First-principles data

Formula & Case & Theory & Remark & Result \\
\hline
ethylcyclopentadienyl dissociation to cyclo[C(CH$_{2}$CH$_{3}$)CCHCHCH] + H (all species adsorbed on Ru(10-15)) & - & optB88-vdW//rev-vdW-DF2 & not checked against measurements & reaction energy (each species adsorbed separately) -0.11 eV \\
Mo(110) with a (2×1) array of threefold-coordinated O adatoms at a coverage of 0.5 ML & reaction Hf(NMe2)4 → C8H23HfN4* + H* (by C-H scission, with the H going to the surface's O; Hf(NMe2)4 = tetrakis(dimethylamido)hafnium), in-plane cell area 1.12 nm² & RPBE//r2SCAN+rVV10 & not checked against measurements; other bonds change too & reaction energy (from the separated reactants to the adsorbed products) 1.57 eV \\